When an extra Pb atom in porous organosilicate glass (SiCOH) with two methyl groups to three Si (charge +1, mean over cells' lowest sites) is calculated with r2SCAN (remark: the glass is a bond-switching model), the electrons lost by Pb according to Bader charge analysis is 0.84 e and the N↑ − N↓ is 1 μ_B.
We ran RPBE//rev-vdW-DF2 on the reaction SiH2CH2CHCH2* → CH2CHCH2* + SiH2* on Si-terminated NiSi2(111) (remark: no saddle, as the path falls straight to the products) and found that its ΔE_max of the proposed path vs. adsorbed reactant is 0.93 eV.
We ran PBE0-D3(BJ)/SMD//B3LYP-D4 on the breaking of the Si-O bond in a cluster model of SiO2, SiF3-OSiH3, on reaction with NH3 in the aqueous phase (associative attack at 1 molar etchant, with 3 more water molecules included explicitly) (remark: this method missed its lab check; the change with temperature is unreliable) and found that its decadic logarithm of the Eyring–Polanyi rate per bond in s⁻¹ at 80 °C with etchant at 1 mol dm⁻³ is 1.0.
When gaseous BCl3(AsH3)⁻ (doublet, in loosely held pieces, anion of: (arsine)trichloroboron) is calculated with ωB97X-D3(BJ), the B Hirshfeld charge is -0.02 e, the net charge on each Cl atom from Hirshfeld population analysis is -0.28 e, the B Hirshfeld spin population is 0.03 and the per-atom Cl Hirshfeld spin population is 0.01.
We ran LDA on r2SCAN+rVV10 geometries on an O-site vacancy at the (010)-plane 180° domain wall in Pca2₁ orthorhombic ZrO2 (4-coordinate O site, defect at (0.25, 0.25, 0.25) of the nonpolar prototype cell, charge state +2, one per 54 Å² of a Pbca-type wall that reverses the tetragonal pattern, keeps polar-layer registry and moves with O crossing the cation plane) (remark: not checked against measurements) and found that its clean-wall barrier for an equal wall area is 0.690 eV.
We ran r2SCAN on PBEsol geometries on randomly placed Si atoms on Ru sites in RuSi [Pm-3m] (11.8 per 100 lattice sites, or 24% of the Ru sites) (remark: the lattice partly rebuilt itself on relaxing; a cell changed shape, which a film might not allow; not fully relaxed) and found that its DOS at EF is 0.26 states/(eV atom).
When gaseous Mo(cod) (name: (1,5-cyclooctadiene)molybdenum) is calculated with binary-encounter-Bethe (BEB) theory on Hartree-Fock orbitals with an ωB97M-V threshold (remark: not checked against measurements; Hartree-Fock's electronic state may differ from DFT's), the kiz (Maxwellian, Te = 2 eV) is 1.9e-15 m³/s, the kiz (Maxwellian, Te = 3 eV) is 1e-14 m³/s, the kiz (Maxwellian, Te = 5 eV) is 4.9e-14 m³/s and the kiz (Maxwellian, Te = 10 eV) is 2.1e-13 m³/s.
When the reaction [Mn(HO2)(H2O)5]⁺(aq) ⇌ [Mn(HO2)(OH)(H2O)4](aq) + H⁺(aq) (ligand, in any protonation state: peroxide) is calculated with ωB97M-V/SMD//B3LYP-D4 with 12 explicit outer waters (remark: this method missed its lab check; the method's mean absolute error on like measurements is 1.6 log units), the −log Ka at 25 °C is 9.3 and the standard Gibbs free energy change for the reaction at 25 °C is 53.1 kJ/mol.